Computed values

amorphous InGaZnO4, O atom (bonded to 1 In and 2 Ga at 1.91 to 2.28 Å), defect-free, quenched sample 8 | DFT (r2SCAN) (remark: such values missed their lab check; a learned potential made the glass) | quadrupole coupling C_Q of ¹⁷O -4.28 MHz | field-gradient asymmetry η 0.77
non-crystalline Ga-Zn oxide of metal composition Ga:Zn = 1:5, O atom (neighbours Ga at 1.81 Å (which has 5 O), Ga at 1.83 Å (4 O), Zn at 1.92 Å (4 O); 3.01 Å from the defect) at an O vacancy holding one H (charge -1; as H on metal; the missing O was bonded to 2 Ga and 1 Zn; nearest metals Ga at 1.7 Å, Zn at 1.8 Å, Ga at 2.5 Å, Zn at 3.1 Å and Zn at 3.3 Å) | DFT (r2SCAN) (remark: such values missed their lab check; a learned potential made the glass; metals trap two of the electrons, and in HSE06 such forms are almost never as stable as charge +1) | quadrupole coupling C_Q of ¹⁷O 3.88 MHz | field-gradient asymmetry η 0.47